{"compound": "low-density a-InGaZnO4 (ρ = 5.53 g/cm³)", "system": "Ga atom (bonded to 4 O; 3.88 Å from the defect) at an O vacancy (charge +2; the missing O was bonded to 1 In and 2 Ga; nearest metals In at 2.1 Å, Ga at 2.6 Å, Ga at 2.6 Å, In at 3.3 Å and Zn at 3.4 Å)", "method": "HSE06 on r²SCAN geometries", "remark": "such values missed their lab check; a learned potential made the glass", "⁷¹Ga C_Q [MHz]": 15.2}